DFT results

Calculations on Ba2HfS5 (P2) with r2SCAN+rVV10 yield a mean atomic volume of 27 Å^3/atom.

Calculations on AcAl2La2N3 (#139) with r²SCAN yield a formation energy of -1.1 eV atom⁻¹.

Calculations on FeK4S8Sb3 (#2) with r2SCAN+rVV10 yield a mean atomic volume of 29 Å^3/atom.

With HSE, we obtain for PbB2O4 (Ama2) a computed direct gap E_g^dir of 5.51 eV and a computed band gap including spin-orbit coupling of 4.97 eV.

Calculations on As2Ir2Tl (#139) with r²SCAN yield a mean atomic volume of 22 Å^3/atom.

With r²SCAN, we obtain for the (001) face of Au5Rh8Ti12 (#139) a surface formation energy of 0.9 J/m^2.

Calculations on tetragonal O2Zr with DD-r2SCANH with spin-orbit coupling yield a DD-r²SCANH E_g(min. direct) − E_g(fundamental) of 0.08 eV.

With r²SCAN, we obtain for B12Mg8O25Te (#215) a formation energy of -2.6 eV atom⁻¹.

With r²SCAN, we obtain for CuF6V (#2) a magnetic moment per atom of 0.0 μB/atom.

With r2SCAN+U, we obtain for CuWO4 (Cmmm) a formation energy of -1.7 eV atom⁻¹. When CuWO4 (P-1) is measured, the formation enthalpy is -1105 kJ/mol (298 K).

With r2SCAN+U, we obtain for Rh2Mo3O12 (R-3) a formation energy of -1.6 eV atom⁻¹.

With r²SCAN, we obtain for MgAl2O4 (Imma) a bulk modulus of 211 GPa. Experiment gives MgAl2O4 (Fd-3m) a bulk modulus of 194 GPa (300 K).

Calculations on LiSi3Y4 (#140) with r²SCAN yield a modulus of rigidity (G) of 43 GPa and an elastic modulus of 106 GPa.

With the study of a defect (r2SCAN, against HSE06's band edges, with one trapped carrier's self-interaction removed), we obtain for an interstitial H atom (H_{i}) in BBa3KO3Sb2 (#187) a mid-gap defect formation energy in the most favourable chemical-potential limit of 1.34 eV.

Calculations on the (10-10) face of AsN3Si3 (#186) with r²SCAN yield a VBM depth below vacuum (semi-local functional) of 5.83 eV and a semilocal EA of 3.51 eV.

Calculations on BaGe3O9Zr (#188) with r²SCAN yield a computed electronic band gap of 4.5 eV.

With r²SCAN, we obtain for the (010) surface of Ca3MgO4 (Cmmm) a surface formation energy of 0.8 J/m^2.

Calculations on Cu3O19Ta7 (#176) with GGA-PBEsol yield a mean atomic volume of 12 Å^3/atom.

Calculations on the (100) surface of LaCo2Si2 (P21/c) (no spin) with r²SCAN yield a surface formation energy of 1.7 J/m^2.

Calculations on GeNa2O3 (#36) with r²SCAN yield an ε_∞ (r2SCAN) of 2.58.

With r2SCAN+U, we obtain for FeO8TaTi2 (#51) a modulus of rigidity (G) of 59 GPa and an elastic modulus of 158 GPa.

With r2SCAN+rVV10, we obtain for RbTe2Y (#166) a mean atomic volume of 37 Å^3/atom.

With r2SCAN+U, we obtain for HgMn6O13 (P-1) a crystallographic density D_x of 5.15 g/cm³, an energy relative to the most stable decomposition products of 62 meV/atom and a D(E_F) of 0.03 per eV per atom.

With r²SCAN, we obtain for BaN2Sn (#129) a mean atomic volume of 18 Å^3/atom.

With r2SCAN+rVV10, we obtain for AsCaGe (#63) a formation energy of -0.8 eV atom⁻¹.

With r2SCAN+U, we obtain for BeO6V2 (#2) a bulk modulus of 28 GPa.

With r²SCAN, we obtain for Al2Nb3Sc2Si2 (#62) a mean atomic volume of 18 Å^3/atom.

Calculations on cubic double perovskite AlO6SbSr2 with r²SCAN yield a modulus of rigidity (G) of 118 GPa and an elastic modulus of 290 GPa.

With r2SCAN0, we obtain for Ba4HfO6 (#167) a formation energy of -3.1 eV atom⁻¹.

With r2SCAN+rVV10, we obtain for GeSSe (#142) a modulus of rigidity (G) of 11 GPa and an elastic modulus of 28 GPa.

Calculations on Mg2PN3 (Cc) with r²SCAN yield a magnetic moment per atom of 0.0 μB/atom.

With r²SCAN, we obtain for AuO4Pa (#140) a formation energy of -2.3 eV atom⁻¹.